Simulation summary

formula; symmetry; method; theoretical smallest direct band-gap energy E_g,dir [eV]
cubic ThNH; F-43m; hybrid DFT (HSE06); 4.24
cubic Ca3AsCl3; Pm-3m; hybrid DFT (HSE06); 2.73